Calculated properties

| formula | method | remark | result |
|---|---|---|---|
| a-Zr0.29Ti0.28Sr0.23Si0.2O1.77 | r²SCAN+rVV10 | a learned potential made the glass | constant-volume specific heat (harmonic approximation, 100 K) 0.218 kJ/(kg K); constant-volume specific heat (harmonic approximation, 150 K) 0.330 kJ/(kg K); constant-volume specific heat (harmonic approximation, 200 K) 0.417 kJ/(kg K); constant-volume specific heat (harmonic approximation, 250 K) 0.483 kJ/(kg K); constant-volume specific heat (harmonic approximation, 300 K) 0.534 kJ/(kg K); constant-volume specific heat (harmonic approximation, 400 K) 0.601 kJ/(kg K) |
| a-Si0.67B0.33OxNy (N/(N+O) = 0.18) | r²SCAN+rVV10 | a learned potential made the glass | constant-volume specific heat (harmonic approximation, 500 K) 1.03 kJ/(kg K); constant-volume specific heat (harmonic approximation, 600 K) 1.11 kJ/(kg K) |
| a-Ge14S25Se25Te36 | r²SCAN+rVV10 | a learned potential made the glass | constant-volume specific heat (harmonic approximation, 100 K) 0.204 kJ/(kg K); constant-volume specific heat (harmonic approximation, 150 K) 0.241 kJ/(kg K); constant-volume specific heat (harmonic approximation, 200 K) 0.261 kJ/(kg K); constant-volume specific heat (harmonic approximation, 250 K) 0.272 kJ/(kg K); constant-volume specific heat (harmonic approximation, 300 K) 0.279 kJ/(kg K); constant-volume specific heat (harmonic approximation, 400 K) 0.287 kJ/(kg K) |
| Al12Pd17W51Y20 metallic glass | r²SCAN | a learned potential made the glass; the alloy has partly unmixed | constant-volume specific heat (harmonic approximation, 500 K) 0.184 kJ/(kg K); constant-volume specific heat (harmonic approximation, 600 K) 0.185 kJ/(kg K) |
| a-Ti0.5Zr0.36Si0.14O2 | r²SCAN+rVV10 | a learned potential made the glass | constant-volume specific heat (harmonic approximation, 100 K) 0.212 kJ/(kg K); constant-volume specific heat (harmonic approximation, 150 K) 0.341 kJ/(kg K); constant-volume specific heat (harmonic approximation, 200 K) 0.443 kJ/(kg K); constant-volume specific heat (harmonic approximation, 250 K) 0.521 kJ/(kg K); constant-volume specific heat (harmonic approximation, 300 K) 0.579 kJ/(kg K); constant-volume specific heat (harmonic approximation, 400 K) 0.657 kJ/(kg K) |
| a-Hf0.82Sc0.18OxNy (N/(N+O) = 0.24) | r²SCAN+rVV10 | a learned potential made the glass | constant-volume specific heat (harmonic approximation, 500 K) 0.333 kJ/(kg K); constant-volume specific heat (harmonic approximation, 600 K) 0.344 kJ/(kg K) |
| a-Al0.8Mg0.2OxNy (N/(N+O) = 0.09) | r²SCAN+rVV10 | a learned potential made the glass | constant-volume specific heat (harmonic approximation, 500 K) 1.03 kJ/(kg K); constant-volume specific heat (harmonic approximation, 600 K) 1.08 kJ/(kg K) |
| a-Ti0.73Al0.27O1.865 | r²SCAN+rVV10 | a learned potential made the glass | constant-volume specific heat (harmonic approximation, 500 K) 0.858 kJ/(kg K); constant-volume specific heat (harmonic approximation, 600 K) 0.895 kJ/(kg K) |